Computed values

At the r²SCAN level, the (100) Ta2Ga3 surface [P4/m] (film thickness 9.5 Å) (remark: doubtful: it includes the strain energy of another functional's geometry) shows a surface energy of 1.91 J/m².